Calculated properties

r2SCAN predicts that HfZrSi2O8 (C222) (+1% uniaxial strain along [100]) has a calculated smallest direct gap of 4.105 eV.
r2SCAN predicts that an atomically thin sheet of ordered MoS₀.₅Se₁.₅ (-1% uniaxial strain in its plane, at right angles to a shortest lattice vector) has a calculated smallest direct gap of 1.748 eV.